Simulation summary

PBE0 run on ScInO3 (R32), +1% biaxial strain in the (0001) plane finished: calculated energy band gap = 5.06 eV